Formula & Space group & Method & Formation energy from the elements [eV atom⁻¹] \\
\hline
ZnAl & R-3m & r2SCAN & 0.0 \\
C$_{3}$H$_{9}$F$_{6}$N$_{3}$O$_{2}$V$_{2}$ & P222$_{1}$ & r2SCAN+U+rVV10 & -1.3 \\
S$_{8}$Sc$_{6}$Y & Fm$\bar{3}$m & r2SCAN & -2.2 \\
AgAl$_{2}$B$_{2}$O$_{7}$ & C2 & r2SCAN & -2.4 \\
C$_{34}$H$_{18}$O$_{2}$ & C2 & r2SCAN+rVV10 & 0.0 \\
Bi$_{5}$La$_{3}$Y & P6$_{3}$/mcm & r2SCAN+rVV10 & -1.1 \\
Li$_{4}$O$_{6}$RuSb & C2 & r2SCAN & -1.8 \\
AcRhH6 & R-3m & r2SCAN & -0.6 \\
Fe12SiB5 & Immm & r2SCAN & -0.1 \\
Ir$_{2}$Sb$_{2}$TaY & Pmn2$_{1}$ & r2SCAN & -0.9 \\
Cs$_{2}$F$_{5}$Ga & P4/mmm & r2SCAN & -3.1 \\
V6NiGa & Pm-3 & r2SCAN & -0.2 \\
Cs2PbBe2Se4 & C2/m & r2SCAN+rVV10 & -1.0 \\
KSeBr3 & P21/m & r2SCAN+rVV10 & -0.8 \\
Bi$_{2}$CaCu$_{2}$O$_{4}$Te$_{2}$ & I4/mmm & r2SCAN+rVV10 & -1.2 \\
InLa$_{5}$Te$_{4}$ & I4/m & r2SCAN+rVV10 & -1.6 \\
CoNi$_{2}$Ti & P4/mmm & r2SCAN & -0.3 \\
Ba$_{3}$NbO$_{9}$V$_{2}$ & Cm & r2SCAN+U & -3.1 \\
F$_{8}$Li$_{2}$Pu & I4/mmm & r2SCAN+U & -2.9 \\
Au$_{8}$BaNi$_{4}$ & I4/mmm & r2SCAN & -0.1 \\
CeHgRbTe$_{3}$ & Cmcm & r2SCAN+rVV10 & -1.2 \\
Li$_{2}$SnTe$_{4}$U & P2/m & r2SCAN+rVV10 & -0.9 \\
Ba2YHfO6 & Fm-3m & r2SCAN & -3.3 \\
GeSe$_{3}$Sn$_{2}$ & P3m1 & r2SCAN+rVV10 & -0.3 \\
K2TiF6 & P63mc & r2SCAN & -3.5 \\
Ba2CuFe2F14 & C2/c & r2SCAN+U & -2.8 \\
Ir$_{2}$NiSc$_{3}$ & P$\bar{3}$m1 & r2SCAN & -0.9 \\
Fr$_{3}$H$_{4}$K & Cmmm & r2SCAN+rVV10 & -0.2 \\
CsF$_{10}$Pu$_{3}$ & Cm & r2SCAN & -4.0 \\
Nb8Pd & Fmmm & r2SCAN & 0.0 \\
BrI$_{2}$MnRb & I4cm & r2SCAN+U+rVV10 & -1.3 \\
Ir$_{2}$Sr$_{5}$Zn$_{5}$ & C2/m & r2SCAN & -0.3 \\